First-principles data

| compound | case | theory | remark | result |
|---|---|---|---|---|
| O_Si in MoSi$_{2}$(112) (tetragonal phase, Si termination, depth 0.5 Å) | O moves off-site on relaxation | RPBE on rescaled rev-vdW-DF2 geometries | the same calculation in rev-vdW-DF2 missed its lab check on pure metals | ΔE for host + H$_{2}$O(g) → host with O replacing one Si + H$_{2}$(g) + Si(s) 0.63 eV; E$_{seg}$ (vs. equivalent site 4.4 Å deep, negative when this site is preferred) -3.24 eV |
| 4H-silicon carbide | (C$_{\mathrm{i}}$ + P$_{\mathrm{Si}}$) complex, 4H polytype, charge -1, C1 but nearly Cs symmetry, atom: the defect's C, with 1 C, 1 P and 3 Si as neighbours | r2SCAN meta-GGA | - | maximum eigenvalue of the atom's 3×3 on-site Hessian block (all other atoms frozen) 64.8 eV/Å²; intermediate principal value of the onsite force-constant tensor Φ$_{ii}$ (all other atoms clamped) 29.9 eV/Å²; on-site IFC (softest axis, other atoms fixed) 4.75 eV/Å² |